Compound  System  Functional  Remark  Shortest bond length Cu-Cu [Å]  Longest bond length Cu-Cu [Å]  Bond length Cu-C (to the adsorbate) [Å]  Bond length Cu-Mo (to the adsorbate) [Å]
clean (100) surface of copper  surface Cu atom (bonded to 8 Cu, and to C and Mo of the adsorbate; 0.1 Å above the adsorbate-free surface's top heavy atom; one of 4 alike) beside reacted Mo(CO)6 (split into C5MoO5 (on Cu) and CO (on Cu)), surface coverage 0.99 nm⁻²  r2SCAN+rVV10  other products may be lower  2.50  2.57  2.26  2.71